First-principles data

formula, symmetry, system, method, remark, result
Na₅InS₄, #11, -, MACE-MPA-0 (machine-learned potential), -, energy of formation -1.03 eV per atom
β-MgPd₃(111) surface, -, 4.5-Å-thick slab, WC, doubtful: it includes the strain energy of another functional's geometry, surface energy 1.50 J/m²
Au₄PbSiP₄, #38, -, LDA, doubtful: the cell and its end members may not have kept one structure, energy of mixing from Au2PbP2 and Au2SiP2 in the Cmcm structure -13.25 meV/atom
BeNi₃Al₂(010) surface, #65, 6.0-Å-thick slab, MACE-MPA-0 (machine-learned potential), -, surface energy 1.50 J/m²
CdZnSiO₄, #24, "P replacing O (P_O) (site 2 of 2), substituted fraction x = 1/16", SevenNet-0+D3(BJ) (machine-learned potential), -, substitution energy 4.50 eV
Sn₂Si₂S₂TeSe₅, -, free-standing 2D crystal, PBE, -, density of states within about 0.4 eV of the Fermi level 0.180 states/eV per atom
Sr₂CuO₂Br₂(100) surface, #139, 4.0-Å-thick slab, LDA, -, surface energy 0.96 J/m²
YInSi₂O₇, #5, -, PBEsol, -, density 4.503 g/cm³; mean distance to the nearest neighbour 1.737 Å; lattice constant a 6.752 Å; lattice constant b 8.779 Å; lattice constant c 4.723 Å; β of the conventional cell 101.6 °
ZrCl4, P2/c, "neutral Cl vacancy (2-fold site), 30-atom cell", SCAN, -, net spin moment of the cell 1 μB; largest spin moment on one atom 0.392 μB
HfZrSe₄, -, free-standing 2D crystal, PBEsol, -, ionization potential 5.49 eV
SnGeS₂Se₂, #6, "free-standing 2D crystal, 1 layer thick", LDA+SOC, doubtful, electron affinity 6.00 eV
Bi₂BrI₅, #8, -, PBE+D3(BJ), doubtful, hole mass (harmonic mean over directions) 1.203 m_e